DFT results

Compound	Space group	Case	Theory	Remark	Result
BiP3O9	C222_1, No. 20	electron transport	HSE06 + SOC	-	thermoelectric power at 600 K and a carrier density of 1e+18 cm⁻³ -745 μV/K; thermoelectric power at 600 K and a carrier density of 1e+19 cm⁻³ -547 μV/K; thermoelectric power at 600 K and a carrier density of 1e+20 cm⁻³ -349 μV/K; thermoelectric power at 600 K and a carrier density of 1e+21 cm⁻³ -158 μV/K
Zn2HfO4	C2/m, No. 12	-	r2SCAN	-	per-axis rms displacement of Zn atoms from equilibrium at 0 K 0.043 Å; per-axis rms displacement of Hf atoms from equilibrium at 0 K 0.029 Å; per-axis rms displacement of O atoms from equilibrium at 0 K 0.055 Å
Gd3Si2O6Cl5	C2/m, No. 12	-	r2SCAN	has imaginary modes	most negative phonon frequency -99 cm-1; highest phonon frequency ω_max 1138 cm-1; highest long-wavelength LO phonon frequency ωLO 1137 cm-1
PbSO4	Pnma	electrons	HSE06 + SOC	-	thermoelectric power at 600 K and a carrier density of 1e+18 cm⁻³ -752 μV/K; thermoelectric power at 600 K and a carrier density of 1e+19 cm⁻³ -554 μV/K; thermoelectric power at 600 K and a carrier density of 1e+20 cm⁻³ -356 μV/K; thermoelectric power at 600 K and a carrier density of 1e+21 cm⁻³ -166 μV/K